Formula & System & Theory & Remark & Result \\
\hline
regular Si-O bond near the interface of HfO$_2$/SiO$_2$ on Si(110) & 1.0 Å into the amorphous SiO2 from interface 1, the upper (110) face of Si against SiO2, total charge 0, reaction: among the atoms of Si-O + H2O, a step that breaks O-H and forms O-H, O-Hf and Si-O & r2SCAN+rVV10 & one path at one site in one model; may include a change elsewhere in the stack; not checked against measurements & reaction energy (final less initial state) 0.33 eV \\
polar orthorhombic (Pca21) Hf0.5Zr0.5O2 with Ti on 12.5% of the cation sites & (001) film at +2% biaxial strain, one quasi-random Hf14Zr14Ti4O64 cell, uniform polarization reversal with oxygen crossing the cation planes, through Pbcm & r2SCAN+rVV10 & this method missed its lab check; real films switch at far lower fields & intrinsic coercive field from the path's steepest slope (forward) 14.1 MV/cm; intrinsic coercive field from the path's steepest slope (backward) 13.9 MV/cm \\